According to the study of a defect (r2SCAN, against HSE06's band edges), a S interstitial defect in monoclinic YTa₃N₆ (P2₁/m, monoclinic) has a defect formation energy for a midgap Fermi level, minimized over the allowed atomic chemical potentials of 5.81 eV and an interstitial formation energy at mid-gap (elemental reference) of 4.58 eV.
According to the study of a defect (r2SCAN+rVV10, against HSE06's band edges), a Zn substitutional on In in tetragonal AgMg₂InTe₄ (I-42m, tetragonal) has a defect formation energy for a midgap Fermi level, minimized over the allowed atomic chemical potentials of 0.32 eV.
At the the study of a defect (r2SCAN+rVV10, against HSE06's band edges, with one trapped carrier's self-interaction removed) level, As on Se's site in Mg2HgSe3 (Cc) shows a defect formation energy for a midgap Fermi level, minimized over the allowed atomic chemical potentials of 1.48 eV.
At the the study of a defect (r2SCAN, against HSE06's band edges) level, interstitial O in tetragonal Zn₂TiO₄ (zinc orthotitanate) (P4₃22, tetragonal) shows a defect formation energy for a midgap Fermi level, minimized over the allowed atomic chemical potentials of 2.84 eV and an interstitial formation energy at mid-gap (elemental reference) of 1.74 eV.